DFT results

We ran RPA+rSE@PBEsol//r2SCAN+rVV10 on aniline adsorbed on amorphous SiO2 with 4.1 Si-CH3 per nm² (coverage 0.69 per nm², intact) (remark: not checked against measurements; one small patch, and a learned potential made the glass) and found that its adsorption energy, defined as E(adsorbate/surface) − E(surface) − E(free adsorbate) is -0.75 eV.